Calculated properties

* clean RuAl(110), surface Ru atom (bonded to 6 Al and 4 Ru, and to Sn of the adsorbate; level with the adsorbate-free surface's top heavy atom) beside reacted Sn(NMe2)4 (split into C6H18N3Sn (on Al and Ru) and C2H6N (on Al and Ru)), adsorption density 1.00 nm⁻²: PBEsol ΔSCF on r2SCAN+rVV10 geometries (remark: its lab check passed, but had no case like this; other products may be lower) binding energy offset of the ruthenium 3d5/2 photoemission peak from the substrate's own peak 0.11 eV
* Mo(NtBu)2(NMe2)2 adsorbed on Ru(0001), with a full layer of H in fcc hollows, coverage 0.63 per nm², intact: r2SCAN+rVV10 (remark: at best metastable, as a reacted form is lower in r2SCAN+rVV10) d$_{min}$(H_ads···Ru_surf), nonbonded 2.96 Å, largest Mo-N bond length change upon adsorption 0.031 Å
* gaseous RuBr4, name: ruthenium tetrabromide: CCSD(T)//ωB97X-D3(BJ) (remark: not checked against measurements; spin-contaminated) vertical electron affinity 2.96 eV
* two-atom system of uncharged Cr and Y in free space, lowest electronic state found, relative to the separated-atom limit: scalar-relativistic r2SCAN (remark: not checked against measurements) interaction energy ΔE$_{int}$ at 1.2 Å 41.64 eV, interaction energy ΔE$_{int}$ at 1.3 Å 25.38 eV, interaction energy ΔE$_{int}$ at 1.4 Å 15.20 eV, interaction energy ΔE$_{int}$ at 1.5 Å 8.967 eV, interaction energy ΔE$_{int}$ at 1.6 Å 4.873 eV, interaction energy ΔE$_{int}$ at 1.8 Å 1.083 eV
* normal Hf-O bond near the interface of a-HfO$_{2}$ on a-SiO$_{2}$, 2.1 Å into the amorphous HfO2 from interface 1, total charge 0, reaction: Hf-O + H2 → Hf-H + H-O: r2SCAN+rVV10 (remark: one path at one site in one model; not checked against measurements) E$_{a}$ (forward) 1.92 eV, reverse activation energy 0.27 eV, energy of the final state relative to the initial state 1.65 eV
* orthorhombic Hf$_{0.5}$Zr$_{0.5}$O$_{2}$(100)/amorphous SiO$_{2}$ stack, O vacancy (charge +2; 5.7 Å into the orthorhombic Hf0.5Zr0.5O2 from the interface; nearest its centre are O at 0.3 Å, Hf at 2.0 Å and Zr at 2.2 Å) in a stack: PBEsol on HSE06 geometries (remark: atoms' shifts narrowly missed their lab check; one small model of the interface; the alloy is an ordered stand-in; atoms move off their sites; the defect has rebonded away from its first site) defect-induced Zr 3d BE shift in the initial-state approximation (one atom, 3.5 Å from the defect center) 0.26 eV, defect-induced O 1s BE shift in the initial-state approximation (one atom, 3.6 Å from the defect center) 0.22 eV
* a-InGaZnO$_{4}$ at a low density of 5.24 g/cm³, Ga atom (bonded to 3 O and 1 H; to 4 O without the defect; 1.84 Å from the defect) at an O vacancy holding one H (charge -1; as H on metal; the missing O was bonded to 2 Ga and 1 Zn; nearest metals Ga at 1.8 Å, Ga at 1.9 Å, Zn at 2.4 Å, Zn at 3.1 Å and Zn at 3.3 Å): r²SCAN (remark: not checked against measurements; a learned potential made the glass; metals trap two of the electrons, and in HSE06 such forms are almost never as stable as charge +1; without the cell's charged background, about 0.2 eV higher per unit of positive charge; with the core hole its sign may differ) Ga 1s XPS binding energy shift (initial-state approximation) referenced to the mean of all Ga sites in the defect-free film 0.86 eV, initial-state Ga 1s core-level binding energy shift relative to the same atom in the defect-free structure 0.93 eV
* bare (110) face of tungsten, reaction Hf(NMe2)4 → C8H23HfN4* + H* (by C-H scission; Hf(NMe2)4 = tetrakis(dimethylamido)hafnium) at a full inhibitor layer of 3-hexyne (bound by hexyne → C6H9* + ½ H2; 3.4 per nm²), surface cell area 1.48 nm², p = 10 Pa: transition-state theory on rev-vdW-DF2//r2SCAN+rVV10 (remark: not checked against measurements; a product has no bond to the surface, and might desorb; an unconfirmed saddle; assumes that the H is carried off; with estimated vibrations) log10(r$_{net}$ / s⁻¹) per site at 150 °C, competing reactions neglected -19.6, log10(r$_{net}$ / s⁻¹) per site at 250 °C, competing reactions neglected -17.1, log10(r$_{net}$ / s⁻¹) per site at 350 °C, competing reactions neglected -15.4